DFT (LDA) predicts that CoNiSi₄ (P4/mmm) has a density of 5.15 g/cm³, an energy above competing phases of -23 meV/atom and a states at Fermi level of 0.18 per eV per atom.